Simulation summary

Compound & Symmetry & Case & Method & Remark & Result \\
\hline
reaction Al(C2H5)2(dmap)* → Al(C2H5)(dmap)* + C2H5* on Al/Ni-terminated NiAl(110) & - & dmap: 1-dimethylamino-2-propoxide & r2SCAN+rVV10//rev-vdW-DF2 & this method puts whole depositions too far uphill & Δ_rE for separately adsorbed species -0.05 eV \\
amorphous Ta2O5 with 4.7×10¹⁴ OH/cm² & - & reaction [C4H9S]* + Ru(EtCp)2 → EtCp* + [C4H9S]Ru(EtCp) (Ru(EtCp)2 = bis(ethylcyclopentadienyl)ruthenium) at a full inhibitor layer of butanethiol (bound by BuSH + OH* → C4H9S* + H2O; 3.1 per nm²), less one molecule per cell,, in-plane cell area 1.27 nm² & ωB97M-V//r2SCAN+rVV10 & not checked against measurements; from a constrained structure, not a true saddle; one patch of a glass that a learned potential made; the products lie above the transition state; the slab has a lower form & ΔE_TS (vs. separated reactants) 0.95 eV \\
CHOH(ads) → HCO(ads) + H(ads) on Si-terminated IrSi(011) (axes b < a < c) & - & - & optB88-vdW//rev-vdW-DF2 & not checked against measurements & Δ_rE for separately adsorbed species -0.66 eV \\
cubic zinc-blende AlN with 8.33% of the cations substituted by Dy & - & stress-free, Al44Dy4N48 SQS supercell, one configuration & HSE06 on r2SCAN+rVV10 geometries & not checked against measurements; 4f levels left out & ΔE_v relative to wurtzite (anion alignment) -0.15 eV; CBM relative to wurtzite CBM (aligned at the anions) -0.86 eV \\
regular Si-O bond near the interface of nitrided SiO2 on 4H-SiC(11-20) & - & 0.7 Å into the amorphous SiO2 from interface 1, total charge 0, reaction: Si-O + HF → Si-F + H-O & r2SCAN+rVV10 + transition-state theory with a kT/h prefactor & one path at one site in one model; an end point may not be fully relaxed; not checked against measurements & log10 of the ZPE-corrected forward rate constant in s⁻¹ at 125 °C -0.3; log10 of the ZPE-corrected forward rate constant in s⁻¹ at 400 °C 5.3 \\
Si(001)-(2×1):Cl surface, apart from the reacting sites & - & reaction H* + H* → H2(g) (recombinative desorption) at the two atoms of one dimer (Si-H and Ge-H), in-plane supercell area 2.36 nm² & transition-state theory on rev-vdW-DF2//r2SCAN+rVV10 & r2SCAN+rVV10 missed its lab check on barriers; a higher saddle may lie on the way; other bonds change too; the surface rearranged as it relaxed & lg(k/s⁻¹) at 400 °C -1.2; lg(k/s⁻¹) at 600 °C 2.2; lg(k/s⁻¹) at 800 °C 4.3; lg(k/s⁻¹) at 1000 °C 5.8 \\
gaseous AlClBr2⁺ & - & doublet, cation of: dibromochloroaluminium & ωB97X-D3(BJ) & - & zero-point energy 0.106 eV \\
single Pd adatom on free-standing pristine graphene under 2% biaxial tensile strain & - & - & r2SCAN+rVV10 & this method missed its lab check & binding strength at the deepest site, measured from the isolated atom (positive if bound) 1.65 eV; penetration transition-state energy vs. free atom 8.64 eV; energy change on moving one Pd atom from the bulk to its most stable site 2.79 eV; saddle-point energy for Pd permeation through the sheet, relative to bulk Pd 13.08 eV \\
a-InZnO (In:Zn = 1:1) & - & O atom (bonded to 4 In; 3.66 Å from the defect) at interstitial H (charge -1; as a hydroxyl; nearest metals Zn at 2.0 Å, In at 2.4 Å, In at 2.7 Å, In at 2.7 Å and In at 3.0 Å) & HSE06 on r2SCAN geometries & such values missed their lab check; a learned potential made the glass; metals trap two of the electrons, and in HSE06 such forms are almost never as stable as charge +1 & oxygen-17 quadrupolar coupling C_Q 2.64 MHz \\
Nb/N co-substituted polar orthorhombic HfO2, Nb at 6.25% of the cation sublattice and N at 3.12% of the anion sublattice & - & zero stress, single Hf30Nb2O62N2 SQS cell, homogeneous polarization switching with polar and spacer layers interchanged & r2SCAN & the same calculation in r2SCAN+rVV10 missed its lab check; real films switch at far lower fields & intrinsic coercive field for forward switching, from the steepest slope of the energy path 19.4 MV/cm; theoretical intrinsic coercivity from the steepest slope of the polarization-reversal path, backward 17.0 MV/cm \\
a-InGaO (In:Ga = 3:1) & - & 18 Ga atoms, defect-free quenched configuration #1 & r2SCAN with semicore states & such values missed their lab check; a learned potential made the glass & ⁷¹Ga C_Q magnitude averaged over all sites 19.1 MHz; magnitude of the ⁷¹Ga quadrupole coupling constant C_Q averaged over the 8 atoms with 4 O nearest neighbors 22.4 MHz; magnitude of the ⁷¹Ga quadrupole coupling constant C_Q averaged over the 10 atoms with 5 O nearest neighbors 16.5 MHz \\
copper (Cu) & No. 225 & free-standing 0.76 nm diameter [110] nanowire, 10-atom repeat unit & PBEsol on rescaled r2SCAN geometries & this method missed its lab check on elements' work functions & electron work function 4.63 eV \\
SiI2 on the mixed cobalt/silicon-terminated CoSi (100) surface & - & - & rev-vdW-DF2 & this method missed its lab check on binding energies; some starts fell apart, so it may be short-lived & harmonic free energy of adsorption at 10 Pa and 200 °C -2.22 eV; harmonic free energy of adsorption at 10 Pa and 300 °C -1.95 eV; harmonic free energy of adsorption at 10 Pa and 400 °C -1.68 eV \\
Cl-covered Ag(100) at a coverage of 18.1 Cl atoms/nm², starting from the clean surface & - & removal of one surface atom as AgCl(g), 1.33 nm² slab cell & r2SCAN+rVV10 & not checked against measurements; a rebuilt layer, which a real surface needn't reach; an upper bound & energy required for removal at the least strongly held site found, any ligands being taken from the surface 3.16 eV \\
aluminum (Al) & No. 225 & free-standing 1.13 nm thick (110) film, 8 atomic layers thick, [001] transport direction, T = 300 K & r2SCAN & not checked against measurements & ballistic conductance per width G/W at -0.2 eV relative to the Fermi level 18.1 G₀/nm; ballistic conductance per width G/W at -0.1 eV relative to the Fermi level 18.6 G₀/nm; ballistic conductance per width G/W at +0.1 eV relative to the Fermi level 18.4 G₀/nm; ballistic conductance per width G/W at +0.2 eV relative to the Fermi level 18.1 G₀/nm \\
a shorted capacitor of wurtzite Ga0.67Sc0.33N (0001) between N-ended WN(0001) electrodes & - & 8 cation planes thick, ordered alloy with zigzag chains of the rarer cation, NiAs-type WN strained to fit the film, abrupt single-domain model, planes counted from the interface that the polarization points away from & r2SCAN+rVV10 & not checked against measurements; an electrode reconstructed & out-of-plane polar cation–anion displacement in cation layer 7 0.56 Å; out-of-plane polar cation–anion displacement in cation layer 8 0.61 Å \\
polar orthorhombic (Pca21) Hf0.5Zr0.5O2 & - & stress-free, Hf16Zr16O64 SQS supercell, one configuration & r2SCAN+rVV10 & - & density 8.272 g/cm³; effective frequency of the polar phonons 310 cm^-1 \\
HZO (HfZrO4) & No. 65 & boron dopant on a zirconium site & r2SCAN & - & no. of unpaired electrons for defect charge +3 0.0; no. of unpaired electrons for defect charge 0 1; no. of unpaired electrons for defect charge -1 0.0 \\
an adatom of H on free-standing monolayer WS2 (2H) under 4% biaxial tension & - & - & r2SCAN+rVV10+SOC & a shallow level, mostly set by the cell's size; depends on the cell's size; the same atoms are lower as another defect; such values missed their lab check & (0/+) thermodynamic transition level above the valence band edge 0.56 eV; (0/+) thermodynamic transition level below the conduction band edge 0.43 eV; ε(+1/0) − E_vac -5.12 eV \\
non-crystalline In–Ga–Zn oxide with [In]:[Ga]:[Zn] = 4:1:1 & - & Zn atom (bonded to 5 O; 3.63 Å from the defect) at an O vacancy holding one H (charge -1; as H on metal; the missing O was bonded to 3 In and 1 Zn; nearest metals Ga at 1.7 Å, In at 1.7 Å, In at 2.5 Å, In at 2.9 Å and Zn at 3.2 Å) & r2SCAN & such values missed their lab check; a learned potential made the glass; metals trap two of the electrons, and in HSE06 such forms are almost never as stable as charge +1; the sign means little, as η is near 1 & C_Q (e²qQ/h) of ⁶⁷Zn -16.5 MHz; asymmetry parameter η of the electric field gradient tensor 0.95 \\
molybdenum disilicide (MoSi2) & - & step along [1-10] on the (110) surface, C11b structure, unreconstructed, one layer high, from the vicinal (2 2 -1) surface with terraces 15.6 Å wide, lowest-energy edge termination in PBEsol at midway chemical potentials, whose least coordinated atom is Si with 5 neighbours, with 1 more Si atom per period than the crystal and its terraces would have & PBEsol & - & step relaxation energy per period (unrelaxed minus relaxed) 102 meV; additional missing neighbours per period along the step compared with the terraces (within 3.13 Å) 4; repeat distance along the step 4.51 Å; ledge height 2.26 Å \\
bare Mo(110) surface & - & reaction Ru(PhEt)(Et-chd) → C16H21Ru* + H* (by C-H scission; Ru(PhEt)(Et-chd) = (1-ethyl-1,4-cyclohexadiene)(ethylbenzene)ruthenium), in-plane cell area 1.12 nm² & rev-vdW-DF2//r2SCAN+rVV10 & not checked against measurements & adsorbed-product state energy with respect to the isolated reactants -4.44 eV \\
wurtzite zinc(II) oxide & - & arsenic dopant on an oxygen site, lowest-energy structure taken separately for each charge & DD-r2SCAN & not checked against measurements & (0/+) thermodynamic transition level above the valence band edge 1.77 eV; pressure derivative of the (+1/0) level position above the valence-band maximum -8 meV/GPa; pressure coefficient of the (+1/0) transition level relative to the conduction band, as depth below the CBM 24 meV/GPa \\
gas-phase fragmentation of the GeF2(OH)2⁻ anion to GeF2(OH)⁻ and neutral OH & - & - & ωB97M-V//ωB97X-D3(BJ) & not checked against measurements & dissociation energy D_0 1.77 eV \\